Calculated properties

Formula, Symmetry, Case, Theory, Remark, Bulk modulus B [GPa]
ZnCd3N, Pm-3m, -, PET-OMat-S (machine-learned potential), -, 56
NiPdPtCo, Pmmm, -, PET-OMat-S (machine-learned potential), -, 176
Au3In4Sn2, P-3m1, P-3m1 order with 67% unlike pairs, PET-OMat-S (machine-learned potential), -, 44
Mo2NbAl, Fm-3m, -, r2SCAN, -, 202
AlGaCu2O4, P-3m1, -, r2SCAN, -, 182
TaZrSi2, Pmc21, -, PET-MAD-S 1.6 (machine-learned potential), -, 169
RuSe2, Pnnm, -, PBE+D3(BJ), -, 144
zinc-blende SnC, F-43m, -, PBEsol, -, 136
zinc-blende BiGa, F-43m, -, PBEsol+D3, -, 46
GaKF4, I-4m2, -, PBE, -, 18
VPtSi, F-43m, -, PET-OMat-S (machine-learned potential), -, 160
Ti2BiNaO6, P4mm, -, PW91, doubtful: it relaxed to a cell whose proportions differ from the given one's by over 8%, 65